Calculated properties

With r²SCAN, we obtain for monoclinic CdTa(BF4)F6 in P21/c an electrons per atom (filled shells, F 2p) of 5.5 and a band centre from the valence band top (filled shells, F 2p) of -1.62 eV. With r²SCAN, we obtain for MnFe3Te4 in Cm an electrons per atom (filled shells, Fe 3d) of 6.5, a band centre from the valence band top (filled shells, Fe 3d) of -3.29 eV, an electrons per atom (filled shells, Mn 3d) of 5.6, a band centre from the valence band top (filled shells, Mn 3d) of -2.96 eV, an electrons per atom (filled shells, Te 5s) of 1.9 and a band centre from the valence band top (filled shells, Te 5s) of -11.56 eV. With r²SCAN, we obtain for trigonal LiURuO6 in P-31c an electrons per atom (filled shells, U 6d) of 1.6, a band centre from the valence band top (filled shells, U 6d) of -3.90 eV, an electrons per atom (filled shells, U 5f) of 2.4, a band centre from the valence band top (filled shells, U 5f) of -2.40 eV, an electrons per atom (filled shells, Ru 4d) of 5.5 and a band centre from the valence band top (filled shells, Ru 4d) of -4.20 eV. With r²SCAN, we obtain for monoclinic YAu6Sn in C2/m an electrons per atom (filled shells, Y 4d) of 2.3, a band centre from the Fermi level (filled shells, Y 4d) of -3.38 eV, an electrons per atom (filled shells, Au 5d) of 9.7, a band centre from the Fermi level (filled shells, Au 5d) of -4.71 eV, an electrons per atom (filled shells, Sn 5s) of 1.7 and a band centre from the Fermi level (filled shells, Sn 5s) of -7.32 eV. With r²SCAN+rVV10, we obtain for orthorhombic C14H14CdN4O4 in Iba2 an electrons per atom (filled shells, Cd 4d) of 10, a band centre from the valence band top (filled shells, Cd 4d) of -7.07 eV, an electrons per atom (filled shells, C 2p) of 2.7, a band centre from the valence band top (filled shells, C 2p) of -5.42 eV, an electrons per atom (filled shells, O 2p) of 4.7 and a band centre from the valence band top (filled shells, O 2p) of -4.01 eV. Calculations on orthorhombic SmIrIn2 in Cmcm with r²SCAN yield an electrons per atom (filled shells, In 5p) of 2.1 and a band centre from the Fermi level (filled shells, In 5p) of -3.07 eV. Calculations on cubic trimagnesium diarsenide in Ia-3 with r²SCAN yield an electrons per atom (filled shells, As 4s) of 1.8, a band centre from the valence band top (filled shells, As 4s) of -9.90 eV, an electrons per atom (filled shells, As 4p) of 5.1 and a band centre from the valence band top (filled shells, As 4p) of -1.72 eV. Calculations on Fr3InGa8 in I-4m2 with r²SCAN yield an electrons per atom (filled shells, Ga 4p) of 2.1 and a band centre from the valence band top (filled shells, Ga 4p) of -2.91 eV. Calculations on hexagonal LaIr2Zn3 in P6/mmm with r²SCAN yield an electrons per atom (filled shells, La 5d) of 2.3, a band centre from the Fermi level (filled shells, La 5d) of -3.19 eV, an electrons per atom (filled shells, La 4f) of 0.2, a band centre from the Fermi level (filled shells, La 4f) of -2.11 eV, an electrons per atom (filled shells, Ir 5d) of 8.4 and a band centre from the Fermi level (filled shells, Ir 5d) of -2.60 eV. With r²SCAN, we obtain for trigonal SrRuTaO6 in P312 an electrons per atom (filled shells, Ru 4d) of 5.5, a band centre from the valence band top (filled shells, Ru 4d) of -4.13 eV, an electrons per atom (filled shells, Ta 5d) of 2.3, a band centre from the valence band top (filled shells, Ta 5d) of -4.18 eV, an electrons per atom (filled shells, O 2p) of 4.9 and a band centre from the valence band top (filled shells, O 2p) of -2.81 eV. Calculations on orthorhombic ordered In1.5Ga0.5O3 in Cmc21 with r²SCAN yield an electrons per atom (filled shells, In 5s) of 0.6, a band centre from the valence band top (filled shells, In 5s) of -4.94 eV, an electrons per atom (filled shells, In 5p) of 0.7, a band centre from the valence band top (filled shells, In 5p) of -3.18 eV, an electrons per atom (filled shells, Ga 4s) of 0.5 and a band centre from the valence band top (filled shells, Ga 4s) of -5.60 eV. With r²SCAN+rVV10, we obtain for monoclinic Cs2SeS4 in C2/m an electrons per atom (filled shells, Cs 5p) of 6.0, a band centre from the valence band top (filled shells, Cs 5p) of -8.41 eV, an electrons per atom (filled shells, Se 4p) of 4.0, a band centre from the valence band top (filled shells, Se 4p) of -3.22 eV, an electrons per atom (filled shells, S 3p) of 4.5 and a band centre from the valence band top (filled shells, S 3p) of -3.05 eV. Calculations on NdAlO3 in R-3c with r²SCAN yield an electrons per atom (filled shells, Nd 5d) of 1.2, a band centre from the valence band top (filled shells, Nd 5d) of -2.60 eV, an electrons per atom (filled shells, Al 3p) of 0.6, a band centre from the valence band top (filled shells, Al 3p) of -3.90 eV, an electrons per atom (filled shells, O 2p) of 5.0 and a band centre from the valence band top (filled shells, O 2p) of -2.18 eV. Calculations on rhombohedral RuRh2PtGa4 in R-3m with r²SCAN yield an electrons per atom (filled shells, Ru 4d) of 7.6, a band centre from the Fermi level (filled shells, Ru 4d) of -2.76 eV, an electrons per atom (filled shells, Rh 4d) of 8.4, a band centre from the Fermi level (filled shells, Rh 4d) of -3.28 eV, an electrons per atom (filled shells, Pt 5d) of 9.0 and a band centre from the Fermi level (filled shells, Pt 5d) of -4.57 eV. Calculations on NaBaNdSi3O9 in P212121 with r²SCAN yield an electrons per atom (filled shells, O 2p) of 5.1 and a band centre from the valence band top (filled shells, O 2p) of -2.09 eV. Calculations on hexagonal YMgZn2 in P63/mmc with r²SCAN yield an electrons per atom (filled shells, Y 4d) of 3.0, a band centre from the Fermi level (filled shells, Y 4d) of -1.98 eV, an electrons per atom (filled shells, Zn 3d) of 10 and a band centre from the Fermi level (filled shells, Zn 3d) of -7.56 eV. Calculations on Ca4RuAg in C2/c with r²SCAN yield an electrons per atom (filled shells, Ru 4d) of 8.3, a band centre from the Fermi level (filled shells, Ru 4d) of -1.10 eV, an electrons per atom (filled shells, Ag 4d) of 9.9 and a band centre from the Fermi level (filled shells, Ag 4d) of -5.01 eV. Calculations on YPd4Sn6 in I-42m with r²SCAN yield an electrons per atom (filled shells, Y 4d) of 1.9, a band centre from the Fermi level (filled shells, Y 4d) of -2.72 eV, an electrons per atom (filled shells, Pd 4d) of 9.3, a band centre from the Fermi level (filled shells, Pd 4d) of -3.90 eV, an electrons per atom (filled shells, Sn 5s) of 1.5 and a band centre from the Fermi level (filled shells, Sn 5s) of -7.62 eV. Calculations on tetragonal Rb2KNiF6 in I4/mmm with r²SCAN+U yield an electrons per atom (filled shells, Rb 4p) of 6.0, a band centre from the valence band top (filled shells, Rb 4p) of -8.45 eV, an electrons per atom (filled shells, K 3p) of 6.0, a band centre from the valence band top (filled shells, K 3p) of -10.70 eV, an electrons per atom (filled shells, Ni 3d) of 7.9 and a band centre from the valence band top (filled shells, Ni 3d) of -3.27 eV. With r²SCAN, we obtain for MnCoAs2 in Pmc21 an electrons per atom (filled shells, Mn 3d) of 5.7, a band centre from the Fermi level (filled shells, Mn 3d) of -3.04 eV, an electrons per atom (filled shells, Co 3d) of 7.9, a band centre from the Fermi level (filled shells, Co 3d) of -2.10 eV, an electrons per atom (filled shells, As 4s) of 1.7 and a band centre from the Fermi level (filled shells, As 4s) of -11.85 eV. Calculations on cubic ZrNiRuIn in F-43m with r²SCAN yield an electrons per atom (filled shells, Zr 4d) of 3.0, a band centre from the Fermi level (filled shells, Zr 4d) of -2.75 eV, an electrons per atom (filled shells, Ni 3d) of 8.8, a band centre from the Fermi level (filled shells, Ni 3d) of -2.35 eV, an electrons per atom (filled shells, Ru 4d) of 7.5 and a band centre from the Fermi level (filled shells, Ru 4d) of -2.28 eV. Calculations on Ba2Be2UO6 in R-3m with r²SCAN+U yield an electrons per atom (filled shells, O 2p) of 5.0 and a band centre from the valence band top (filled shells, O 2p) of -4.38 eV. Calculations on monoclinic Sr2Ti2O5 in C2/m with r²SCAN+U yield an electrons per atom (filled shells, Ti 3d) of 2.2, a band centre from the Fermi level (filled shells, Ti 3d) of -4.67 eV, an electrons per atom (filled shells, O 2p) of 5.1 and a band centre from the Fermi level (filled shells, O 2p) of -5.33 eV. With r²SCAN, we obtain for tetragonal La2Pt2Au in P4/mbm an electrons per atom (filled shells, Au 5d) of 9.7 and a band centre from the Fermi level (filled shells, Au 5d) of -4.29 eV. With r²SCAN, we obtain for monoclinic ordered Ag2In2.5Ga0.5 in C2/m an electrons per atom (filled shells, Ga 4s) of 1.4, a band centre from the Fermi level (filled shells, Ga 4s) of -5.83 eV, an electrons per atom (filled shells, Ga 4p) of 2.2 and a band centre from the Fermi level (filled shells, Ga 4p) of -3.61 eV. Calculations on CrPdPt2 in P4/mmm with r²SCAN yield an electrons per atom (filled shells, Cr 3d) of 4.8, a band centre from the Fermi level (filled shells, Cr 3d) of -2.11 eV, an electrons per atom (filled shells, Pd 4d) of 9.3, a band centre from the Fermi level (filled shells, Pd 4d) of -3.15 eV, an electrons per atom (filled shells, Pt 5d) of 9.0 and a band centre from the Fermi level (filled shells, Pt 5d) of -3.43 eV. Calculations on Mg3AuZn2 in Cmmm with r²SCAN yield an electrons per atom (filled shells, Au 5d) of 9.8, a band centre from the Fermi level (filled shells, Au 5d) of -5.27 eV, an electrons per atom (filled shells, Zn 3d) of 10 and a band centre from the Fermi level (filled shells, Zn 3d) of -7.71 eV. Calculations on Li3AlMo2O6(AsO4)2 in P-1 with r²SCAN yield an electrons per atom (filled shells, Al 3p) of 0.7, a band centre from the valence band top (filled shells, Al 3p) of -4.24 eV, an electrons per atom (filled shells, Mo 4d) of 3.4, a band centre from the valence band top (filled shells, Mo 4d) of -4.07 eV, an electrons per atom (filled shells, As 4s) of 0.5 and a band centre from the valence band top (filled shells, As 4s) of -8.33 eV. With r²SCAN, we obtain for orthorhombic Mg11Pd4Pt9 in Cmmm an electrons per atom (filled shells, Pd 4d) of 9.6, a band centre from the Fermi level (filled shells, Pd 4d) of -2.83 eV, an electrons per atom (filled shells, Pt 5d) of 9.4 and a band centre from the Fermi level (filled shells, Pt 5d) of -3.20 eV. With r²SCAN+rVV10, we obtain for monoclinic Tl2U2HfSe6 in C2/m an electrons per atom (filled shells, Hf 5d) of 2.6, an electrons per atom (filled shells, Se 4p) of 4.5 and a band centre from the valence band top (filled shells, Se 4p) of -3.57 eV. Calculations on triclinic C12H13CdCl2N5 in P-1 with r²SCAN+rVV10 yield an electrons per atom (filled shells, Cd 4d) of 10, a band centre from the valence band top (filled shells, Cd 4d) of -6.72 eV, an electrons per atom (filled shells, C 2p) of 2.8, a band centre from the valence band top (filled shells, C 2p) of -4.86 eV, an electrons per atom (filled shells, N 2p) of 3.2 and a band centre from the valence band top (filled shells, N 2p) of -4.89 eV. With r²SCAN+rVV10, we obtain for orthorhombic CsCeCuS3 in Cmcm an electrons per atom (filled shells, Cs 5p) of 6.0, a band centre from the valence band top (filled shells, Cs 5p) of -7.97 eV, an electrons per atom (filled shells, Ce 5d) of 2.2, an electrons per atom (filled shells, Ce 4f) of 1.0, a band centre from the valence band top (filled shells, Ce 4f) of -0.96 eV and an electrons per atom (filled shells, Cu 3d) of 9.7.